Calculated properties

## In3Ga3S2Se4, sheet
DFT (PBE) results
electron affinity (EA): 3.93 eV

## W2S3Se, sheet, +1.5% uniaxial strain along a shortest lattice vector, other dimensions held
PW91 results
remark: doubtful
electron affinity (EA): 3.67 eV

## Hf2S3Se, sheet, uniaxial ΔL/L0 = +1.5% along the in-plane direction orthogonal to a shortest lattice vector
HSE06@PBE results
electron affinity (EA): 4.69 eV

## TiSnS4, sheet, +2% in-plane biaxial strain
SCAN results
electron affinity (EA): 6.47 eV

## Mo3S4Se2, sheet, -1% in-plane biaxial strain
DFT (PBE) results
remark: doubtful
electron affinity (EA): 4.12 eV

## CaPb3I8, sheet
PBE+D3(BJ) results
electron affinity (EA): 3.75 eV

## Sb3GaSe4Te2, sheet, -0.5% in-plane biaxial strain
DFT (PBEsol) results
remark: doubtful
electron affinity (EA): 4.67 eV

## MgCl2, sheet
HSE06 hybrid DFT results
electron affinity (EA): 1.93 eV

## Bi2S3, sheet
DFT-LDA results
electron affinity (EA): 5.54 eV

## Sc2SeTe2, sheet
r2SCAN meta-GGA results
electron affinity (EA): 4.93 eV

## Bi2SeTe2, sheet
PBEsol+SOC results
remark: doubtful
electron affinity (EA): 5.38 eV

## BiSbSeTe2, sheet, +1% biaxial strain in its plane
HSEsol results
electron affinity (EA): 4.70 eV

## CdBr2, sheet, fixed CdCl2 cell
r2SCAN meta-GGA results
electron affinity (EA): 3.40 eV

## ZrSnS4, sheet, +0.5% in-plane biaxial strain
DFT (PBEsol) results
electron affinity (EA): 6.32 eV

## SnGeO2, sheet, uniaxial Δa/a0 = +2.4% at fixed transverse dimensions, with a the shortest lattice vector
DFT (PBE) results
electron affinity (EA): 2.51 eV

## AlBN2, sheet
DFT-LDA results
electron affinity (EA): 1.54 eV